Calculated properties

r²SCAN run on HfInO6Ru in P4_2nm finished: magnitude of the Hf quadrupole coupling constant = 915 MHz, max. NQR freq. (Hf) = 194 MHz, principal EFG component Vzz at the Ru site = -2.27 ×10²¹ V/m², ηQ(Ru) = 0.99, magnitude of the Ru quadrupole coupling constant = 25.2 MHz, max. NQR freq. (Ru) = 6.69 MHz
r²SCAN run on Cr2Ga6Hf3 in Pmmn finished: enthalpy of formation = -0.42 eV atom⁻¹
r2SCAN+rVV10 run on AsInS4 in I-4 finished: mean Bader basin volume V_Bader of In = 18.7 Å³, mean Bader basin volume V_Bader of As = 14.1 Å³, mean Bader basin volume V_Bader of S = 29.7 Å³
r²SCAN run on B2MoO9Pr2 in P-1 finished: C24 = -19.5 GPa, C25 = 4.7 GPa, C26 = -18.8 GPa, C34 = 0.5 GPa, C35 = -0.9 GPa, C36 = -8.5 GPa
HSE run on GeO6Rb2Te in R3 finished: theoretical VBM–CBM gap = 4.58 eV
r2SCAN+rVV10 run on InLa2MnSe5 in Cmc2_1 finished: net magnetization = 0.00 μ_B/atom
r²SCAN run on Al3La6S14 in P3 finished: NN Al–S separation = 2.20 Å, NN La–S separation = 2.88 Å
r²SCAN run on MnScN2 in C2/m finished: paramagnetic Curie–Weiss temperature = -437 K, maximum spin-wave velocity = 24 km s⁻¹, lowest magnon propagation speed = 6.6 km s⁻¹
r2SCAN+U run on F12Ni3PdRb2 in R-3m finished: F 2p PDOS per atom integrated over occupied states = 5.7, occupied F 2p band center relative to the valence band maximum = -3.75 eV
r²SCAN run on Cs2F6MgSr in P4/mmm finished: Cs 5p PDOS per atom integrated over occupied states = 5.9, occupied Cs 5p band center relative to the valence band maximum = -4.47 eV, F 2p PDOS per atom integrated over occupied states = 5.8, occupied F 2p band center relative to the valence band maximum = -0.83 eV
r²SCAN run on PSb3Zr5 in P6_3/mcm finished: NN Zr–P separation = 2.61 Å, NN Zr–Sb separation = 2.98 Å, nearest-neighbour spacing d(Zr–Zr) = 3.01 Å
r²SCAN run on Rh2CrGa in P4/mmm finished: net magnetization = 0.00 μ_B/atom